According to DFT (r2SCAN), AgBaIn6 (P4/mmm, #123) has an enthalpy of formation of -0.35 eV/atom. As measured, CdS (P63mc) has a formation enthalpy of -161.9 kJ/mol (single crystal, 298 K). According to PET-OMAD-S+D3(BJ) (machine-learned potential), CdS (P42/mnm) has an enthalpy of formation of -0.61 eV/atom.